Calculated properties

Within PBE+D2, rhombohedral Al<sub>8</sub>C<sub>4</sub>S<sub>3</sub>O (R3m, no. 160) (remark: doubtful) is found to have a hole effective mass (harmonic mean over directions) of 0.494 m₀.
Within r2SCAN+D3(BJ), monoclinic TiBr<sub>4</sub> (titanium tetrabromide) (C2/c, no. 15) is found to have a hole effective mass (harmonic mean over directions) of 0.995 m₀.
Within LDA, monoclinic Bi<sub>3</sub>SbTe<sub>6</sub> (Pm, no. 6) (remark: doubtful: the gap is so narrow that the bands may be inverted) is found to have a hole effective mass (harmonic mean over directions) of 0.119 m₀.
A 2D slab of 2H-tungsten telluride (P6<sub>3</sub>/mmc, no. 194) (1 layer thick) was studied in rev-vdW-DF2, where its hole effective mass (harmonic mean over directions) equals 0.413 m₀.
triclinic PbSnSi<sub>3</sub>Ge<sub>5</sub> (P1, no. 1) was studied in PBEsol (remark: doubtful: the gap is so narrow that the bands may be inverted), where its hole effective mass (harmonic mean over directions) equals 0.057 m₀.
Within PBEsol+D3(BJ), tetragonal ordered Cs<sub>0.25</sub>K<sub>0.5</sub>Rb<sub>0.25</sub>I<sub>0.5</sub>Br<sub>0.5</sub> (I-4m2, no. 119) (remark: doubtful) is found to have a hole effective mass (harmonic mean over directions) of 0.856 m₀.
Zn2Cd4SeSTe4 (C2) was studied in LDA, where its hole effective mass (harmonic mean over directions) equals 0.139 m₀, its G<sub>H</sub> equals 18.27 GPa, its Hill Young's modulus E<sub>H</sub> equals 49.25 GPa, its maximum zone-centre vibrational frequency of the computational cell equals 266.0 cm^-1, its energy relative to the composition-weighted average of Cd<sub>2</sub>ZnSTe<sub>2</sub> and Cd<sub>2</sub>ZnSeTe<sub>2</sub> in their Imm2 forms equals -0.532 meV per atom and its ν<sub>H</sub> equals 0.348.
rhombohedral ordered In<sub>0.5</sub>Ga<sub>0.5</sub>S (R3m, no. 160) was studied in rev-vdW-DF2, where its hole effective mass (harmonic mean over directions) equals 0.257 m₀.
Within GLLB-SC, monoclinic Sn<sub>3</sub>Ge<sub>6</sub>Se<sub>4</sub>S<sub>2</sub>Te<sub>3</sub> (Cm, no. 8) (remark: doubtful) is found to have a hole effective mass (harmonic mean over directions) of 0.177 m₀.
Within r2SCAN+D3(BJ), a 2D slab of monoclinic ordered SnS<sub>0.5</sub>Se<sub>1.5</sub> (Cm, no. 8) (1 layer thick) is found to have a hole effective mass (harmonic mean over directions) of 0.409 m₀.
Within rev-vdW-DF2, a 2D slab of 3R-molybdenum diselenide (R3m, no. 160) (2 layers thick) is found to have a hole effective mass (harmonic mean over directions) of 1.538 m₀.
Within PBE+D3, tetragonal ordered MgSn<sub>0.5</sub>Si<sub>0.5</sub>N<sub>2</sub> (I-4, no. 82) is found to have a hole effective mass (harmonic mean over directions) of 1.078 m₀.
Within PBEsol, rhombohedral ordered Cd<sub>0.5</sub>Mg<sub>0.5</sub>Al<sub>0.5</sub>Ga<sub>1.5</sub>O<sub>4</sub> (R3m, no. 160) (remark: doubtful) is found to have a hole effective mass (harmonic mean over directions) of 1.118 m₀.
Within PBEsol, VGaC2 (P6_3mc) (remark: doubtful) is found to have a hole effective mass (harmonic mean over directions) of 0.727 m₀.
A 2D slab of orthorhombic SnO (stannous oxide) (Pmn2<sub>1</sub>, no. 31) (2 layers thick) was studied in rev-vdW-DF2 (remark: doubtful), where its hole effective mass (harmonic mean over directions) equals 3.304 m₀.
Within PBE+D3, a 2D slab of 1T-SnSSe (4 layers thick) is found to have a hole effective mass (harmonic mean over directions) of 0.419 m₀.
rhombohedral YLuO<sub>3</sub> (yttrium lutetium oxide) (R3c, no. 161) was studied in mBJ (remark: doubtful), where its hole effective mass (harmonic mean over directions) equals 2.463 m₀.
Within PBE, SrPbZrTiO6 (Pm) (remark: doubtful) is found to have a hole effective mass (harmonic mean over directions) of 1.732 m₀.
Within LAK, rhombohedral ScSbSe<sub>2</sub>Te (R3m, no. 160) is found to have a hole effective mass (harmonic mean over directions) of 0.325 m₀.
hexagonal ordered Sn<sub>1.5</sub>Ge<sub>1.5</sub>N<sub>4</sub> (P-6, no. 174) was studied in PBEsol (remark: doubtful), where its hole effective mass (harmonic mean over directions) equals 1.760 m₀.
Within PBE+D3(BJ), a 2D slab of 1T-hafnium diselenide (2 layers thick) (remark: doubtful) is found to have a hole effective mass (harmonic mean over directions) of 0.179 m₀.
Within PBEsol, trigonal ZnMgCd<sub>4</sub>Se<sub>2</sub>Te<sub>4</sub> (P3m1, no. 156) is found to have a hole effective mass (harmonic mean over directions) of 0.196 m₀ and an energy relative to the composition-weighted average of Cd<sub>2</sub>ZnSeTe<sub>2</sub> and Cd<sub>2</sub>MgSeTe<sub>2</sub> in their P3m1 forms of -20.77 meV per atom.
Pb5SSe2Te2 (R3m) was studied in vdW-DF-C09 (remark: doubtful), where its hole effective mass (harmonic mean over directions) equals 0.111 m₀.
Within PBEsol, monoclinic K<sub>2</sub>NaN<sub>9</sub> (potassium sodium nitride) (C2/m, no. 12) is found to have a hole effective mass (harmonic mean over directions) of 2.361 m₀, a G<sub>H</sub> of 4.83 GPa, a Hill Young's modulus E<sub>H</sub> of 13.41 GPa, a maximum zone-centre vibrational frequency of the computational cell of 2218 cm^-1, an energy relative to the composition-weighted average of NaN<sub>3</sub> and KN<sub>3</sub> in their C2/m forms of 4.805 meV per atom and a ν<sub>H</sub> of 0.389.
trigonal K<sub>3</sub>MgCd<sub>2</sub>F<sub>9</sub> (potassium magnesium cadmium fluoride) (P-3m1, no. 164) was studied in r²SCAN (remark: doubtful), where its hole effective mass (harmonic mean over directions) equals 2.141 m₀.
A 2D slab of monoclinic ordered Hf<sub>0.5</sub>Zr<sub>0.5</sub>SSe (P2/m, no. 10) (2 layers thick) was studied in GLLB-SC, where its hole effective mass (harmonic mean over directions) equals 0.229 m₀.
Within revTPSS, BaSrF4 (R-3m) (remark: doubtful) is found to have a hole effective mass (harmonic mean over directions) of 3.863 m₀.
A 2D slab of BiSbSe<sub>3</sub> was studied in LAK, where its hole effective mass (harmonic mean over directions) equals 1.174 m₀.
Sn2GeSe6 (P-31m) was studied in r²SCAN, where its hole effective mass (harmonic mean over directions) equals 0.535 m₀.
Within r²SCAN, Al3In2P3Sb2 (Cm) (remark: doubtful) is found to have a hole effective mass (harmonic mean over directions) of 0.230 m₀.
Hf2ZrN4 (Fd-3m) was studied in PBEsol, where its hole effective mass (harmonic mean over directions) equals 0.597 m₀ and its energy relative to the composition-weighted average of Hf<sub>3</sub>N<sub>4</sub> and Zr<sub>3</sub>N<sub>4</sub> in their Fd-3m forms equals -14.68 meV per atom.
Within GLLB-SC, ZnTe (F-43m) is found to have a hole effective mass (harmonic mean over directions) of 0.201 m₀. Measurements on ZnTe (F-43m) find a hole mass of 0.68 m_e.